Calculated properties

formula & symmetry & method & result \\
\hline
BiCaS$_{2}$Br & C2/m, No. 12 & r2SCAN+D3(BJ) & density 4.847 g/cm3; mean distance to the closest neighbouring atom 2.711 Å; unit-cell edge length a 13.30 Å; cell length b 4.038 Å; c-axis lattice parameter 10.03 Å; lattice parameter β (conventional cell) 90.20 deg \\
AuNaLi$_{2}$O & P4/mmm, No. 123 & DFT-HSE06 & density 5.634 g/cm3; mean distance to the closest neighbouring atom 2.222 Å; unit-cell edge length a 3.980 Å; c-axis lattice parameter 4.649 Å; mean bond length between the Li site and its 2 nearest neighbours 1.990 Å \\